Simulation summary

When a (010) slab of Ru1 Ti3 (Immm) (film thickness 8.9 Å) is calculated with rMS-RPBEl, the electronic density of states near the Fermi level (within about 0.2 eV) is 1.128 states/eV per atom.
We ran DFT (r2SCAN) on the (110) surface of LaNi2GeSb (P4/nmm) (4.3 Å film) and found that its electronic density of states near the Fermi level (within about 0.2 eV) is 0.711 states/eV per atom.
When the (100) surface of Ac4CoCl5 (Immm) (6.0 Å film) is calculated with DFT-PBEsol, the electronic density of states near the Fermi level (within about 0.2 eV) is 0.198 states/eV per atom.
When a (100) film of TaWO4 (about 8 Å thick ({001} on the underlying tetragonal axes)) is calculated with DFT-PBEsol, the work function is 3.37 eV.
When a (100) slab of S2 Sc2 Se1 (Immm) (film thickness 3.7 Å) is calculated with HSE12s (remark: doubtful: it includes the strain energy of another functional's geometry), the γ_surf is 0.77 J m-2.
When a (112̄0) slab of La2 P2 Pt1 Rh1 (P6̄m2) (film thickness 4.1 Å) is calculated with GAM, the electronic density of states near the Fermi level (within about 0.2 eV) is 0.818 states/eV per atom.
When ordered Cd₂Se₀.₅S₀.₅Po (I4̄) is calculated with DFT (r2SCAN), the hole effective mass mh* harmonically averaged over directions is 0.105 m_0, the polycrystalline shear modulus in the Voigt-Reuss-Hill approximation is 13.58 GPa, the Hill Young's modulus EH is 36.96 GPa, the Cd₂SPo–Cd₂SePo mixing energy (I4̄2d endmembers as reference) is 0.591 meV per atom, the VRH Poisson's ratio is 0.361 and the longitudinal wave speed cL in a polycrystal is 3.146 km/s.
When a Zr-on-Mo substitution (Zr_Mo) (site 1 of 2) in molybdenum mononitride (MoN) (P31c) (substitution level 1/16) is calculated with DFT-PBEsol, the substitutional energy is -1.73 eV.
We ran r2SCAN+rVV10 on a neutral Ta vacancy (V_Ta) (6-fold site) in potassium tantalate (KTaO₃) (C2/c) (40-atom supercell, elemental reference states) and found that its formation energy E_f is 13.44 eV.
We ran HISS on a (100) slab of Mo3 Ta4 W4 (C2/m) (film thickness 14.3 Å) and found that its work function is 3.83 eV.
We ran HISS on a (110) slab of Ba1 La3 (P4/mmm) (film thickness 7.9 Å) and found that its calculated band gap is 0.00 eV.
We ran PBEsol+D3 on a slab model of the (101̄0) surface of As1 Ba3 Na3 Sb2 (~7 Å thick, indexed on the ordered crystal's axes, outermost Ba replaced by Ca) and found that its conduction band minimum below the vacuum level is 2.89 eV.